Simulation summary

Q: What does PBEsol+DMFT at 600 K, paramagnetic give for CoB2O4 (space group I-42d) (double counting: following, kelvin: 600)?
A: The paramagnetic DFT+DMFT gap is 5.7 eV, the maximum single-axis long-lived local moment of the paramagnetic phase from DMFT is 2.9 μ_B and the largest equal-time local moment along one axis in DMFT is 2.88 μ_B.